Calculated properties

Compound	Symmetry	Functional	Calculated band gap [eV]
orthorhombic ZnSiN2	Pna21	DFT-HSE06	4.82
Cd2SeS	P3m1	DFT-r2SCAN	1.22